Calculated properties

Crystal & Symmetry & Method & Result & experiment \\
\hline
CoIr & C2/m, No. 12 & r²SCAN & colour CIELAB (L*) 85; colour CIELAB (a*) 1; colour CIELAB (b*) 1; colour CIELAB (C*) 1 & - \\
AsRh5Zr2 & Pbam, No. 55 & r²SCAN & nearest neighbours (Rh–As) 2.55 Å; nearest neighbours (Zr–Rh) 2.71 Å & - \\
CaO3Pt & R-3, No. 148 & r²SCAN shifted to the HSE06 gap & refractive index at 589 nm (across c) 2.39; refractive index at 589 nm (along c) 2.19 & - \\
ScSiZr & P-62m, No. 189 & r²SCAN & shear modulus 67.1 GPa; Young's modulus 167 GPa; Poisson ratio 0.25; density 4.62 g/cm³; hydrostatic bulk modulus 109 GPa; universal anisotropy index 0.27 & - \\
BaCs2Se4U & P2/m, No. 10 & r²SCAN+rVV10 & effective density of valence states at 300 K 9.8e+19 per cm³; distance to the next valence band of its spin 0.28 eV; distance to the valence top of the other spin 0.93 eV & - \\
Cs3LaP2S8 & P21, No. 4 & r²SCAN+rVV10 & mean Bader charge (Cs) 0.83 e; mean Bader charge (La) 1.95 e; mean Bader charge (P) 1.61 e; mean Bader charge (S) -0.96 e & - \\
defect chalcopyrite ZnGa2Te4 & I-4 & r²SCAN+rVV10 & bulk over shear modulus 1.62; longitudinal sound speed 3.48 km/s; transverse sound speed 2.02 km/s; mean sound speed 2.25 km/s; Debye temperature 215 K; minimum lattice thermal conductivity 0.43 W/(m K) & - \\
H3NO4 & Pna21, No. 33 & r²SCAN+rVV10 & elastic constant (C11) 27.9 GPa; elastic constant (C12) 10.2 GPa; elastic constant (C13) 3.0 GPa; elastic constant (C22) 31.5 GPa; elastic constant (C23) 10.2 GPa; elastic constant (C33) 56.6 GPa & - \\
IrLi2PdSc2Sn2 & P-4m2, No. 115 & r²SCAN & volume 17 Å³ per atom & - \\
CdO & I4/mcm, No. 140 & r²SCAN & calculated least direct gap 0.99 eV & CdO (rock salt, Fm-3m): smallest direct gap 2.3 eV \\
ZnCl2·3H2O & P-1 & r²SCAN+rVV10 & calculated least direct gap 4.96 eV & - \\
InLiPdTh & F-43m, No. 216 & r²SCAN & energy of formation -0.6 eV per atom & - \\